Calculated properties

## amorphous SiO₂ with 4.1×10¹⁴ OH/cm², reaction O-H* + CCTBA → O-Co2(CO)6(C6H10·H)* (CCTBA = dicobalt hexacarbonyl tert-butylacetylene), in-plane cell area 1.45 nm²
optB88-vdW//r2SCAN+rVV10 results
remark: r2SCAN+rVV10 missed its lab check on barriers; one patch of a glass that a learned potential made; the reference surface relaxed to a lower form; the slab has a lower form
transition-state energy referenced to the reactants at infinite separation: 0.04 eV

## bare W(110), reaction SiH2(NEt2)2 → SiH(NEt2)2* + H* (SiH2(NEt2)2 = bis(diethylamino)silane), 1.13 nm² cell
RPBE//r2SCAN+rVV10 results
remark: r2SCAN+rVV10 missed its lab check on barriers
transition-state energy referenced to the reactants at infinite separation: -1.32 eV

## bare Ru(0001), reaction Hf(NMe2)4 → C8H23HfN4* + H* (by C-H scission; Hf(NMe2)4 = tetrakis(dimethylamido)hafnium) at a full inhibitor layer of methanesulfonic acid (bound by MeSO3H → CH3SO3* + ½ H2; 5.7 per nm²), less one molecule per cell,, 1.57 nm² cell
optB88-vdW//r2SCAN+rVV10 results
remark: not checked against measurements; the inhibitors move aside, over an unknown barrier
transition-state energy referenced to the reactants at infinite separation: -0.75 eV
activation energy from the adsorbed state: 0.82 eV
transition-state destabilization by the inhibitor (positive if raised), inhibited minus uninhibited surface at their respective best sites: 1.98 eV

## amorphous Si₃N₄ film surface with NH₂ and NH site densities of 4.3 and 4.3 nm⁻², respectively, reaction N-H* + HfCp(OMe)3 → N-Hf(C5H5)(OMe)2* + MeOH (HfCp(OMe)3 = (cyclopentadienyl)trimethoxohafnium) at a full inhibitor layer of acetylacetone (enol) (bound by Hacac + NH2* → C5H7O2* + NH3; 3.4 per nm²), less one molecule per cell,, in-plane cell area 1.16 nm²
ωB97M-V//r2SCAN+rVV10 results
remark: not checked against measurements; its edge-sharing tetrahedra may be unusually reactive; one patch of a glass that a learned potential made; the slab has a lower form
transition-state energy referenced to the reactants at infinite separation: 0.81 eV
activation energy from the adsorbed state: 1.65 eV
transition-state destabilization by the inhibitor (positive if raised), inhibited minus uninhibited surface at their respective best sites: 1.42 eV
ΔE_rxn (separated reactants → adsorbed products): 0.29 eV
energy of the separated products relative to the separated reactants: 0.61 eV

## amorphous Al2O3 with 7.2 OH per nm², reaction O-H* + Hf(NMe2)4 → O-Hf(NMe2)3* + HNMe2 (Hf(NMe2)4 = tetrakis(dimethylamido)hafnium) at a full inhibitor layer of acetylacetone (enol) (bound by Hacac + OH* → C5H7O2* + H2O; 3.6 per nm²), less one molecule per cell,, 1.11 nm² cell
rev-vdW-DF2//r2SCAN+rVV10 results
remark: not checked against measurements; an unconfirmed saddle; one patch of a glass that a learned potential made; the slab has a lower form
transition-state energy referenced to the reactants at infinite separation: 0.89 eV
activation energy from the adsorbed state: 1.50 eV

## pristine TiN(100), reaction [C4H9S]* + Ru(PhEt)(Et-chd) → [C4H9S]Ru(PhEt)* + Et-chd (Ru(PhEt)(Et-chd) = (1-ethyl-1,4-cyclohexadiene)(ethylbenzene)ruthenium) at a full inhibitor layer of butanethiol (bound by BuSH → C4H9S* + ½ H2; 5.6 per nm²), less one molecule per cell,, in-plane cell area 1.78 nm²
rev-vdW-DF2//r2SCAN+rVV10 results
remark: not checked against measurements; from a constrained structure, not a true saddle; its electronic state is in doubt; the reference layer relaxed to a lower form
transition-state energy referenced to the reactants at infinite separation: 4.07 eV
activation energy from the adsorbed state: 4.65 eV

## amorphous HfO2 with 6.7 OH per nm², reaction HfCl4 → HfCl3* + Cl* at a full inhibitor layer of benzenethiol (bound by PhSH + OH* → C6H5S* + H2O; 4.2 per nm²), less one molecule per cell,, 1.19 nm² cell
optB88-vdW//r2SCAN+rVV10 results
remark: not checked against measurements; one patch of a glass that a learned potential made; the top may be a constrained point on the way into the layer
transition-state energy referenced to the reactants at infinite separation: -0.46 eV
activation energy from the adsorbed state: 0.80 eV
transition-state destabilization by the inhibitor (positive if raised), inhibited minus uninhibited surface at their respective best sites: 1.54 eV